Computed values

At the B3LYP-D4/C-PCM with no outer waters level, aqueous [NbOF4(OH)]²⁻ (octahedral, singlet) shows a max. harmonic vib. freq. of 3794 cm-1.

According to B3LYP-D4/C-PCM with no outer waters, [Al(NO3)(OH)(H2O)4]⁺ dissolved in water (octahedral, singlet, ligand bound by 1 O; ligand, in any protonation state: nitrate) has a max. harmonic vib. freq. of 3855 cm-1.

According to B3LYP-D4/C-PCM with no outer waters, [Cu(C3H5NO2S)(H2O)]⁻(aq) (distorted T-shaped, singlet, ligand bound by 1 amine N and 1 thiol S; ligand, in any protonation state: L-cysteinate) has a max. harmonic vib. freq. of 3826 cm-1.

According to B3LYP-D4/C-PCM with no outer waters, aqueous [PtCl(H2O)3]⁺ (square planar, singlet) has a max. harmonic vib. freq. of 3771 cm-1.

According to B3LYP-D4/C-PCM with no outer waters, [Co(C4H2O4)(H2O)5] (solvent: water) (octahedral, quartet, ligand bound by 1 carboxyl O; ligand, in any protonation state: maleate) has a max. harmonic vib. freq. of 3827 cm-1.

At the B3LYP-D4/C-PCM with no outer waters level, aqueous [MoOF3(H2O)2] (distorted octahedral, doublet) shows a max. harmonic vib. freq. of 3828 cm-1.

According to B3LYP-D4/C-PCM with no outer waters, [Zn(NH3)6]²⁺ dissolved in water (singlet state, octahedral geometry) has a max. harmonic vib. freq. of 3575 cm-1.

According to B3LYP-D4/C-PCM with no outer waters, [Zn(H3SiO4)(OH)(H2O)4] (solvent: water) (octahedral, singlet, ligand bound by 1 O, protonated at O ×3; ligand, in any protonation state: silicate) has a max. harmonic vib. freq. of 3830 cm-1.